DFT results

C (Fd-3m), substitutional Tc atom, charge 0, spin 1/2, about D2d symmetry, nucleus: Tc with 12 C at 1.83 to 2.59 Å, part of the defect and with the most spin / r²SCAN on HSE06 geometries (remark: transition-metal guests' couplings missed their lab check; the orbital term is left out, and may be large) / isotropic ⁹⁹Tc hyperfine coupling a -186 MHz / axial ⁹⁹Tc hyperfine coupling b (A∥ = a + 2b) 103 MHz
ZnO, Tc atom occupying a Zn lattice site, charge +2, spin 1/2, about Cs symmetry, nucleus: Tc with 5 O at 1.84 to 2.15 Å, part of the defect and with the most spin / r²SCAN on HSE06 geometries (remark: transition-metal guests' couplings missed their lab check; the ground state is unsure; the orbital term is left out, and may be large) / isotropic ⁹⁹Tc hyperfine coupling a -338 MHz / axial ⁹⁹Tc hyperfine coupling b (A∥ = a + 2b) -122 MHz
tetragonal TiSrO3, Tc atom occupying a Ti lattice site, charge +1, spin 1, about C1 symmetry, nucleus: Tc with 6 O at 1.89 to 2.01 Å, part of the defect and with the most spin / PBEsol on HSE06 geometries (remark: transition-metal guests' couplings missed their lab check; some of the distortion may be the host's own; the orbital term is left out, and may be large) / isotropic ⁹⁹Tc hyperfine coupling a -203 MHz / axial ⁹⁹Tc hyperfine coupling b (A∥ = a + 2b) 55.4 MHz